Computed values

Within PET-OMat-S (machine-learned potential), LaW₂SiGeC (P4mm) (on the lattice of LaCr2SiGeC) is found to have an elastic constant C44 of 111.8 GPa, a Poisson's ratio (Hill average) of 0.298, a longitudinal speed of sound in a polycrystal of 6.100 km/s, a transverse speed of sound in a polycrystal of 3.272 km/s and an elastic Debye temperature of 440.6 K.